{"compound": "Ba3Zn2Ge2", "space_group": "Immm", "method": "PET-MAD-S 1.6 (machine-learned potential)", "formation energy per atom [eV per atom]": -0.6}
{"compound": "SrBi2PbO6", "space_group": "R3", "method": "SevenNet-0 (machine-learned potential)", "formation energy per atom [eV per atom]": -1.5}
{"compound": "SrScS2", "space_group": "Imma", "system": "P-1 configuration", "method": "hybrid DFT (HSE06)", "remark": "doubtful: it includes the strain energy of another functional's geometry", "formation energy per atom [eV per atom]": -2.0}
{"compound": "Hf2TaC2N", "space_group": "Imm2", "method": "RPA@r²SCAN", "formation energy per atom [eV per atom]": -1.2}
{"compound": "TiNbCu8", "space_group": "P4/m", "method": "hybrid DFT (HSE06)", "remark": "doubtful: it includes the strain energy of another functional's geometry", "formation energy per atom [eV per atom]": 0.1}
{"compound": "Sn2Zr2Se7Te", "space_group": "Pm", "method": "r²SCAN+rVV10", "remark": "doubtful: it includes the strain energy of another functional's geometry", "formation energy per atom [eV per atom]": -0.9}
{"compound": "Mo2WGe2", "space_group": "P4/mbm", "method": "DFT-PBEsol", "formation energy per atom [eV per atom]": 0.1}
{"compound": "Ga5AlN6", "space_group": "Pmm2", "method": "PET-OMat-S (machine-learned potential)", "formation energy per atom [eV per atom]": -0.7}
{"compound": "ordered BeSiP1.5Sb0.5", "space_group": "C2", "method": "PET-OMAD-S (machine-learned potential)", "formation energy per atom [eV per atom]": -0.2}
{"compound": "PtAgCu2", "space_group": "Pmm2", "method": "DFT (r2SCAN)", "formation energy per atom [eV per atom]": 0.0}
{"compound": "VFeCoRh", "space_group": "Pmmm", "method": "PET-OMat-S (machine-learned potential)", "formation energy per atom [eV per atom]": -0.2}
{"compound": "Rb5RhSO2", "space_group": "P4/mmm", "method": "DFT-PBEsol", "formation energy per atom [eV per atom]": -0.9}
{"compound": "TaRhCoHg", "space_group": "I-4m2", "method": "RPA@r²SCAN", "formation energy per atom [eV per atom]": -0.1}
{"compound": "petzite Ag3AuTe2", "method": "SevenNet-0 (machine-learned potential)", "formation energy per atom [eV per atom]": -0.1}
{"compound": "Ba2ZnBi2", "space_group": "Cmc21", "method": "hybrid DFT (HSE06)", "formation energy per atom [eV per atom]": -0.9}
{"compound": "CsTlRuBr6", "space_group": "F-43m", "method": "SevenNet-l3i5 (machine-learned potential)", "formation energy per atom [eV per atom]": -0.9}